First-principles data

With GFN1-xTB (tight binding), we obtain for β-silicon nitride ((0001) plane strained biaxially by -1%) a hole effective mass (harmonic mean over directions) of 1.629 mₑ, a ΔE vs. the undeformed cell of 2.914 meV/atom and an average in-plane stress (σ$_{xx}$ + σ$_{yy}$)/2 (tensile > 0) of -4.162 GPa.
Calculations on ordered SnSe$_{0.4}$Te$_{0.6}$ (space group #166) ([0001] axis strained uniaxially by -1.2%) with r²SCAN yield a ΔE vs. the undeformed cell of 0.575 meV/atom and a uniaxial stress (tension positive) of -0.501 GPa.
Calculations on HfTaSi2 (space group Pmmm) with r²SCAN yield a mean atomic volume of 16.4 Å^3/atom.
With rigid-ion Morse (force field), we obtain for cubic barium tin oxide (optimization started from an orthorhombic Pmmm cell) a Hill-averaged shear modulus G$_H$ of 92.23 GPa, a Hill Young's modulus E$_H$ of 230.7 GPa, an elastic tensor component C$_{11}$ of 267.3 GPa, an elastic tensor component C$_{12}$ of 97.52 GPa, an elastic tensor component C$_{44}$ of 97.49 GPa and an energy relative to the Pm$\bar{3}$m phase of 0.00 meV/atom. Experiment gives BaSnO3 (Pm-3m) a shear modulus of 99.9 GPa (ceramic, 298 K, 95% dense) and a Young's modulus of 244 GPa (cubic, ceramic, 298 K, about 95% dense).